Calculated properties

yttrium iron germanide (YFe₂Ge₂) [I4/mmm, tetragonal], biaxial ε_∥ = +0.75%, (001) plane; GGA-PBEsol (remark: doubtful); magnetization M 0.16 Bohr magnetons per atom
VMoS₂Se₂ [R3m, rhombohedral], -2.4% equibiaxial strain in (0001), other strain components zero; r2SCAN+D3(BJ); magnetization M 0.15 Bohr magnetons per atom
TiPt₃Se₆Te₂ [P3m1, trigonal]; SCAN+rVV10; magnetization M 0.01 Bohr magnetons per atom
potassium iron oxide (K₆Fe₂O₅) [Cm, monoclinic], +1.6% uniaxial deformation along [001], cell otherwise fixed; r²SCAN; magnetization M 0.00 Bohr magnetons per atom
CdMnS2 [Cm], +0.5% biaxial strain in the (100) plane; LDA; magnetization M 0.00 Bohr magnetons per atom
BaInVF6 [P3m1], spins parallel; HSE12; magnetization M 0.22 Bohr magnetons per atom
barium nickel oxide (Ba₃NiO₄) [R3̄c, rhombohedral]; vdW-DF; magnetization M 0.25 Bohr magnetons per atom
copper chromium oxide (CuCrO₂) [P6₃/mmc, hexagonal], moments aligned ↑↑↓↓; PBEsol+SOC; magnetization M 0.00 Bohr magnetons per atom
barium strontium manganese oxide (BaSrMn₄O₆) [C2/m, monoclinic]; GGA-PBEsol; magnetization M 1.46 Bohr magnetons per atom
TaNi4 [R-3m]; BEEF-vdW; magnetization M 0.33 Bohr magnetons per atom
CsMnOSe [P4/nmm, tetragonal]; HSE (remark: not the ground state); magnetization M 1.00 Bohr magnetons per atom
IrMn intermetallic [P4/mmm, tetragonal], strained +2.4% in shear between [110] and [001]; WC; magnetization M 0.00 Bohr magnetons per atom
tantalum iron boride (TaFe₂B₄) [Immm, orthorhombic]; r²SCAN; magnetization M 0.35 Bohr magnetons per atom
Ta2Co9Ni [P4/mmm]; LDA; magnetization M 0.71 Bohr magnetons per atom
beryllium manganese telluride (BeMn₃Te₄) [P4̄m2, tetragonal]; GGA-PBEsol; magnetization M 0.00 Bohr magnetons per atom
lead rhenium fluoride (PbReF₆) [R3̄, rhombohedral]; HSE; magnetization M 0.38 Bohr magnetons per atom
RaCr2Bi2 [I4/mmm], +1% biaxial strain in the (110) plane; r²SCAN; magnetization M 0.00 Bohr magnetons per atom
samarium iridium boride (SmIr₃B) [Pm3̄m, cubic], biaxial ε_∥ = +1.5%, (001) plane; TM; magnetization M 1.00 Bohr magnetons per atom
MnTe [P63/mmc], +2% biaxial strain in the (0001) plane, other dimensions held; r²SCAN; magnetization M 0.00 Bohr magnetons per atom
Mo2Co3Pt2Ni [I-4m2]; GGA-PBEsol; magnetization M 0.04 Bohr magnetons per atom
manganese aluminum germanide (MnAl₂Ge) [Cmcm, orthorhombic], biaxial ε_∥ = -1.5%, (010) plane; SCAN+rVV10; magnetization M 0.22 Bohr magnetons per atom
potassium osmium bromide (K₂OsBr₆) [Fm3̄m, cubic]; GGA-PBEsol; magnetization M 0.22 Bohr magnetons per atom
Sc6CrIr5 [Immm]; MVS; magnetization M 0.27 Bohr magnetons per atom
CsNdO2 [R-3m]; GGA-PBEsol; magnetization M 0.75 Bohr magnetons per atom